Simulation summary

## Ge₂HfTa₂Zr (space group #107)
PBEsol results
remark: without LO-TO splitting
ω_max(Γ): 243 cm⁻¹

## AuPd₃ (space group #139), -2.25% biaxial strain in (100), no Poisson relaxation
HSE06 results
lowest ω_opt(Γ) (< 0 if imaginary): 130.3 cm⁻¹

## Ba2Pt3 (space group R-3m)
MACE-MPA-0 (machine-learned potential) results
remark: without LO-TO splitting
ω_max(Γ): 138 cm⁻¹

## L12 MnNi3 (space group Pm-3m)
TM results
DOS near E_F (about ±0.2 eV): 0.753 states/eV per atom
average Fermi velocity: 3.285 10⁵ m/s
spin polarisation of the electronic states near the Fermi level: 9.71 %
largest atomic spin magnetic moment: 3.305 μ_B
lab value: ordered moment = 3.2 μB (for Mn, ordered alloy)

## HNaS (space group #160)
PET-OMAD-S (machine-learned potential) results
cell volume per atom: 17 A^3/atom

## Ge₆Si₃Sn₇ (space group #6)
SevenNet-l3i5 (machine-learned potential) results
enthalpy of formation: 0.1 eV/atom

## Br₂IK (space group #194)
PBEsol results
mean high-frequency relative permittivity: 3.041
orientationally averaged refractive index in the long-wavelength limit: 1.744
optical birefringence (extraordinary minus ordinary): 0.682

## MnNi₄Pt (space group #10)
r²SCAN results
computed energy gap: 0.0 eV